{"compound": "diffusion of Zn along the Mo(110)–β-Si3N4(0001) coincidence boundary", "system": "15:2 lattice match, 19.5° rotation, strains of 3.6% and 1.5% in Si3N4", "method": "DFT-PBEsol", "remark": "the same calculation in r2SCAN missed its lab check; an idealized interface", "substitutional Zn energy relative to the most stable Zn site there [eV]": 0.00, "ΔE(Zn_Mo–V_Mo) vs. the lowest-energy Zn configuration there [eV]": 1.07, "ΔE_int for Zn (interstitial or interstitialcy, relative to the most stable Zn state there) [eV]": 0.38}